compound & case & theory & remark & result \\
\hline
gaseous Mn(CO)3 & name: tricarbonylmanganese & B2GP-PLYP-D3(BJ)//ωB97X-D3(BJ) & not checked against measurements; spin-contaminated & IP_vert 6.84 eV; EA_vert 1.08 eV \\
amorphous InGaZnO4 generated with a cooling rate of 270 K/ps & Zn atom (bonded to 5 O; 2.89 Å from the defect) at interstitial H (charge -1; as H on metal; nearest metals Zn at 1.6 Å, In at 1.9 Å, Zn at 2.9 Å, In at 3.1 Å and Ga at 3.2 Å) & DFT (r2SCAN) & such values missed their lab check; a learned potential made the glass; usually not the lowest form at this charge & C_Q(⁶⁷Zn) 16.1 MHz; EFG asymmetry parameter η 0.86 \\
SiO2/Si(001) stack (structure 3) & interstitial H (charge -1; 8.9 Å into the Si from the interface; nearest its centre are H at 0.0 Å, Si at 1.7 Å and Si at 2.4 Å) in a stack & PBEsol on HSE06 geometries & atoms' shifts narrowly missed their lab check; one small model of the interface & defect-induced initial-state Si 2p binding-energy shift averaged over 2 atoms 2.9 Å from the defect center -0.27 eV; initial-state Si 2p BE with the defect minus that without it, for one atom 4.2 Å from the defect center -0.48 eV; defect-induced initial-state Si 2p binding-energy shift averaged over 2 atoms 4.3 Å from the defect center -0.26 eV; defect-induced initial-state Si 2p binding-energy shift averaged over 3 atoms 4.4 Å from the defect center -0.27 eV \\
the aqueous cleavage of the Si-O bond of Si(CH3)2-O in the ring Si(CH3)2O(SiH2O)2 (a cluster model of a low-k organosilicate) by water & 3 further explicit waters, in pure water, an alternative to the lowest path found, associative path & ωB97M-V/SMD//B3LYP-D4 & this method missed its lab check & Δ‡G at 25 °C (greatest increase from the reactants or any preceding local minimum) 132.5 kJ mol⁻¹ \\